| Crystal | Method | Remark | Result |
|---|---|---|---|
| a-Ta0.55La0.18Nb0.16Hf0.11O2.26 | r²SCAN+rVV10 | a learned potential made the glass | harmonic phonon specific heat at 500 K 0.370 J/g·K; harmonic phonon specific heat at 600 K 0.383 J/g·K |
| amorphous Si88P12 oxide | r²SCAN+rVV10 | a learned potential made the glass | harmonic phonon specific heat at 100 K 0.261 J/g·K; harmonic phonon specific heat at 150 K 0.410 J/g·K; harmonic phonon specific heat at 200 K 0.535 J/g·K; harmonic phonon specific heat at 250 K 0.641 J/g·K; harmonic phonon specific heat at room temperature 0.731 J/g·K; harmonic phonon specific heat at 400 K 0.870 J/g·K |